DFT results

- Ge8Se2TeS5 in #8: HSE06 (remark: doubtful) median optical excitation energy 2.232 eV
- GaAl5As6 in P-4m2, neutral As-on-Al antisite (site 1 of 3), 48-atom cell: r²SCAN median optical excitation energy 4.605 eV